formula & space group & functional & electron effective mass m* [m0] \\
\hline
orthorhombic Ag4SeS & #38 & r2SCAN meta-GGA & 0.40 \\
cubic RbH & #221 & r2SCAN meta-GGA & 0.42 \\
monoclinic InSbBr6 & #5 & r2SCAN meta-GGA & 1.26 \\
CaNb2O4 & Pbcm & r2SCAN meta-GGA & 1.19 \\
tetragonal LuOI & #129 & r2SCAN meta-GGA & 1.95 \\
rhombohedral Li8GeO6 & #148 & r2SCAN meta-GGA & 0.68 \\
NaSrP & P-62m & r2SCAN meta-GGA & 0.34 \\
tetragonal Sr2ZnN2 & #139 & HSE06 with spin-orbit coupling where it matters & 0.38 \\
rhombohedral La2MgSnO6 & #148 & r2SCAN meta-GGA & 1.75 \\
orthorhombic Al4CO4 & #36 & r2SCAN meta-GGA & 0.40 \\
monoclinic BiSbI2 & #12 & r2SCAN+rVV10 & 0.26 \\
tetragonal CuAlGeSiAs4 & #82 & r2SCAN meta-GGA & 0.50 \\
orthorhombic BaYAgTe3 & #63 & r2SCAN meta-GGA & 0.61 \\
tetragonal Sr2ZnO2Cl2 & #139 & r2SCAN+rVV10 & 0.43 \\
orthorhombic PbHfO3 & #46 & r2SCAN meta-GGA & 0.38 \\
trigonal Li2ThN2 & #164 & r2SCAN+rVV10 & 0.96 \\
trigonal GaAsCl & #164 & r2SCAN+rVV10 & 0.17 \\
cubic LiYNiSn & #216 & r2SCAN+rVV10 & 0.78 \\
cubic K2Pb2O3 & #199 & r2SCAN meta-GGA & 0.51 \\
rhombohedral YInS2 & #166 & r2SCAN meta-GGA & 1.01 \\
LiMnSb & P4/nmm & r2SCAN+rVV10 & 0.70 \\
orthorhombic TaO2Br & #63 & r2SCAN+rVV10 & 0.50 \\
rhombohedral TlSbO3 & #148 & r2SCAN meta-GGA & 0.52 \\
monoclinic NbOBr2 & #5 & r2SCAN meta-GGA & 0.99 \\